First-principles data

the reaction AlH(CH3)2* → Al(CH3)2* + H* on Al/Rh-terminated RhAl(110) precovered with 11.9 F per nm² (1.01 nm² cell) was studied in rev-vdW-DF2 (remark: the layer has a lower arrangement that the search missed; the surface itself rearranges; the layer rearranges into a lower form than its reference; may include a further rebuilding of the surface), where its breaking Al-H bond distance at the TS equals 2.59 Å, its absolute value of the transition-state imaginary frequency, frozen slab equals 381 cm^-1, its net Bader charge of the adsorbate at the transition state equals 0.98 e and its zero-point energy correction to the forward activation energy equals -0.06 eV.